Simulation summary

Ga_As near the Al2O3/As-terminated GaAs(001) interface, 6.5 Å into the GaAs from interface 2, the lower As-terminated (001) face of GaAs against Al2O3, at a site bonded to 4 Ga by DFT (r2SCAN) (remark: one site in one model; one charge is only metastable; not converged with the cell's size; the same calculation in HSE06 missed its lab check) -> (+1/0) charge transition level above the VBM of GaAs -0.59 eV
B4 ZnO, Cu_{Zn}–Li_{Zn}, charge 0, spin 1, about Cs symmetry, nucleus: O with 1 Cu at 1.90 Å and 3 Zn at 2.02 to 2.04 Å, 1.9 Å from the atom with the most spin, mean of 2 alike by hybrid DFT (HSE06) -> p-orbital spin population in the atom's PAW sphere 0.207 electrons
wurtzite AlN, point defect Pd_{Al}, net magnetization 2 μB (q = +1), 3 μB (q = 0) by HISS (remark: this method missed its lab check) -> ε(+1/0) − E_v 1.36 eV, E_c − ε(+1/0) 5.26 eV
gas-phase ligand-exchange reaction WH2Cl4 + AlH3 → WH3Cl3 + AlH2Cl by ωB97X-D3(BJ) -> reacting W-Cl bond length in reactant 1 2.29 Å, Mayer bond order of the first reactant's reacting tungsten–chlorine bond 1.09, W partial charge in the first reactant (Hirshfeld scheme) 0.48 e, length of the reacting Al–H bond in the second reactant 1.59 Å, Mayer bond index for the Al-H bond that reacts in the second reactant 0.95, Hirshfeld atomic charge q(Al) in the second reactant 0.49 e
In-Ga-Zn oxide (amorphous, 1:2:1 metal atomic ratio), Ga atom (bonded to 5 O; 3.54 Å from the defect) at interstitial H (charge -1; as a hydroxyl; nearest metals Zn at 2.3 Å, Zn at 2.4 Å, Ga at 2.6 Å, Zn at 2.8 Å and Ga at 3.1 Å) by HSE06 on r²SCAN geometries (remark: such values missed their lab check; a learned potential made the glass; metals trap two of the electrons, and in HSE06 such forms are almost never as stable as charge +1) -> NQCC C_Q for Ga-71 20.2 MHz
hexagonal GaN, P_{N}–Be_{i}, charge +1, spin 1/2, about Cs symmetry, nucleus: Ga with 4 N at 1.93 to 1.94 Å, 4.57 Å from the atom with the most spin by PBEsol on HSE06 geometries (remark: this charge is never the stable one; the isotropic part lacks core polarization) -> A_iso(⁶⁹Ga) 75.6 MHz, ⁶⁹Ga anisotropic hyperfine parameter b (A∥ = a + 2b) 2.11 MHz
reaction MoH2Cp2* → MoHCp2* + H* on Mo(321) precovered with 1.8 (Cp) per nm², in-plane cell area 1.67 nm² by harmonic transition-state theory on RPBE//rev-vdW-DF2 (remark: any barrier to entering the layer is left out; may be too fast, as any rise to the separated fragments isn't counted) -> log10 of the reactive sticking coefficient at 300 °C, neglecting site blocking by the layer -1.1
gas-phase ligand exchange Sc(Me-amd)Cp2 + BH3 → ScHCp2 + BH2N(C(CH3)(NCH3))(CH3), Me-amd: N,N'-dimethylacetamidinate by ωB97X-D3(BJ) -> relative entropy ΔS of the singlet TS in step 2 of 2 at 298 K and 1 bar (separated reactants as zero) -182.7 J/(mol K), change in zero-point energy from the free reactants to the transition state of step 2 of 2 on the singlet surface 12.0 kJ mol⁻¹
β-Si3N4, point defect Tc_{Si}, charge 0, spin 1/2, about Cs symmetry, nucleus: Si with 4 N at 1.71 to 1.75 Å, 3.27 Å from the atom with the most spin, mean of 2 alike by r²SCAN on HSE06 geometries (remark: the isotropic part lacks core polarization) -> ²⁹Si isotropic hyperfine coupling constant -25.8 MHz, axial spin-dipolar term b of the ²⁹Si A-tensor (A∥ = a_iso + 2b) -1.77 MHz
In-Ga-Zn oxide (amorphous, 1:1:4 metal atomic ratio), O atom (bonded to 1 In, 1 Ga and 2 Zn at 1.89 to 2.14 Å), undefected host, quenched structure no. 5 by LAK on r²SCAN geometries (remark: such values missed their lab check; a learned potential made the glass) -> ¹⁷O QCC (C_Q) 3.59 MHz
F-43m AlAs with [Be_Al] = 1.4×10²¹ cm⁻³ (6.25% of Al sites), periodic dopants in the neutral charge state, lattice vectors of the r2SCAN-relaxed undoped host, spin-orbit effects omitted by TASK on r²SCAN geometries (remark: the same calculation in HSE06 missed its lab check) -> computed ΔE_g (undoped host, same hole density, jellium background) 0.056 eV, optical mass m_opt with the acceptors replaced by host atoms and jellium at the same hole count 0.579 m₀, unscreened plasmon energy of the undoped host at matched hole density in a homogeneous neutralizing background 1.80 eV
SiI2OH(a) → SiI2(a) + OH(a) at the Si-terminated Mo5Si3(110) surface by r²SCAN+rVV10//rev-vdW-DF2 (remark: the same calculation in rev-vdW-DF2 missed its lab check) -> E_a from the adsorbed reactant 0.59 eV
zinc-blende GaP (F-43m), Cl on P's site, neutral, Cl relaxed off the site by PBEsol (partly with r²SCAN force constants) + T-matrix (remark: not checked against measurements; rough, as an atom is too loosely held to be harmonic) -> lowest frequency of resonant phonon scattering, identified from phase shifts, sharp or broad 1.6 THz
zinc-blende InP (F-43m), In on P's site, charge -1, spin 1/2, about Cs symmetry, nucleus: In with 4 P at 2.55 to 2.56 Å, 6.51 Å from the atom with the most spin, mean of 2 alike by PBEsol on HSE06 geometries (remark: the isotropic part lacks core polarization) -> Fermi contact hyperfine parameter a of ¹¹⁵In 76.9 MHz, ¹¹⁵In anisotropic HF coupling A_aniso (A∥ = A_iso + 2A_aniso) 6.83 MHz
Pd substituted for Cu at the (211) twin boundary of θ-phase CuAl2, Γ = 1/0.74 atoms/nm² by RPBE (remark: not checked against measurements) -> E_seg,min (from a substitutional site in bulk CuAl2, negative if bound) -0.13 eV
adsorbate-free Nb(110) surface, ordered monolayer of the carboxylic acid C11H5F17O2 (R-COOH → RCOO* + ½ H2, R = 1H,1H,2H,2H-perfluorodecyl), grafting density 2.61 molecules/nm², 1 per simulation cell by rev-vdW-DF2 (remark: not checked against measurements; a carboxylate has bent over, and binds through its carbon too) -> SAM formation energy per molecule vs the unfunctionalized surface and gas-phase precursor (negative if exothermic) -3.83 eV, area-normalized reaction energy with respect to the uncoated substrate and the vapor (negative values favorable) -10.0 eV/nm²